Calculated properties

rhombohedral lithium platinum hydride Li<sub>5</sub>Pt<sub>2</sub>H<sub>12</sub> (space group R-3m, rhombohedral) by r2SCAN => density 4.16 g/cm³, energy above competing phases 46 meV/atom, cohesive energy 2.88 eV/atom, states at Fermi level 0.09 per eV per atom
LiCoMnO4 (space group Imma) by r2SCAN+U => density 4.73 g/cm³, energy above competing phases -46 meV/atom
LaNi2Zn (space group R-3m) by PBE => density 8.02 g/cm³, energy above competing phases 21 meV/atom, cohesive energy 4.06 eV/atom, states at Fermi level 0.57 per eV per atom
orthorhombic Cl1 In1 O1 (space group Pmmn, orthorhombic) by r2SCAN+rVV10 => density 4.75 g/cm³, energy above competing phases -5 meV/atom, cohesive energy 3.98 eV/atom [expt.: density 4.64 g/cm³]